Computed values

Formula, Case, Theory, Remark, Ru 3d5/2 core-level binding energy relative to EF (calibrated against one experimental peak) [eV], ΔBE(Ru 3d5/2) vs. the substrate peak [eV], Ru 3d5/2 initial-state shift vs. the substrate line [eV], ΔBE_final(Ru 3d5/2) vs. substrate peak [eV]
"Ru(0001), with a quarter layer of O in hcp hollows (2×2)", "surface Ru atom (bonded to H and 9 Ru, and to C of the adsorbate; 1.2 Å below the adsorbate-free surface's top heavy atom) beside intact adsorbed Ru(EtCp)2, coverage 0.99 per nm²", r2SCAN ΔSCF on r2SCAN+rVV10 geometries, "its lab check passed, but had no case like this", 279.60, -0.39, -0.39, 0.00